DFT results

hexagonal Au3Ti8N6 [P63/mmc, #194] by DFT-r2SCAN → D_calc 8.78 g/cm^3, E_compound − E_competing phases 28 meV per atom, atomisation energy per atom 5.99 eV per atom, density of states at the Fermi energy 0.44 per eV per atom
tetragonal barium tritelluride [P-421m, #113] by r2SCAN+rVV10 → D_calc 6.14 g/cm^3, E_compound − E_competing phases -9 meV per atom, atomisation energy per atom 3.49 eV per atom
GaGeSi4Se [P-3m1] by r2SCAN+rVV10 → D_calc 3.64 g/cm^3, E_compound − E_competing phases 2 meV per atom, atomisation energy per atom 4.34 eV per atom
Sr24As28Te27 [Pm] by r2SCAN+rVV10 → D_calc 4.98 g/cm^3, E_compound − E_competing phases 32 meV per atom, atomisation energy per atom 3.74 eV per atom
ZrAgH [P4/nmm] by DFT-r2SCAN → D_calc 7.88 g/cm^3, E_compound − E_competing phases 57 meV per atom, atomisation energy per atom 3.93 eV per atom, density of states at the Fermi energy 0.52 per eV per atom
orthorhombic Ni12Au2HgSn5 [Fmm2, #42] by r2SCAN+rVV10 → D_calc 11.04 g/cm^3, E_compound − E_competing phases 62 meV per atom, atomisation energy per atom 4.33 eV per atom, density of states at the Fermi energy 0.51 per eV per atom
orthorhombic AgCd2AlS4 [Pmn21, #31] by r2SCAN+rVV10 → D_calc 4.41 g/cm^3, E_compound − E_competing phases -2 meV per atom, atomisation energy per atom 3.58 eV per atom
trigonal HfTaAuN [P-3m1, #164] by DFT-r2SCAN → D_calc 15.59 g/cm^3, E_compound − E_competing phases 161 meV per atom, atomisation energy per atom 6.56 eV per atom, density of states at the Fermi energy 0.55 per eV per atom
orthorhombic CaLaGaO4 [Pnma, #62] by DFT-r2SCAN → D_calc 4.80 g/cm^3, E_compound − E_competing phases -15 meV per atom, atomisation energy per atom 5.94 eV per atom
Zr9C6As4 [C2/m] by DFT-r2SCAN → D_calc 6.45 g/cm^3, E_compound − E_competing phases 96 meV per atom, atomisation energy per atom 6.70 eV per atom, density of states at the Fermi energy 0.27 per eV per atom
rhombohedral LaPt12Cu21Zn2 [R-3, #148] by DFT-r2SCAN → D_calc 13.45 g/cm^3, E_compound − E_competing phases 113 meV per atom, atomisation energy per atom 4.56 eV per atom, density of states at the Fermi energy 0.35 per eV per atom
Sc3In(AsO4)4 [P-4m2] by DFT-r2SCAN → D_calc 4.78 g/cm^3, E_compound − E_competing phases 8 meV per atom, atomisation energy per atom 5.22 eV per atom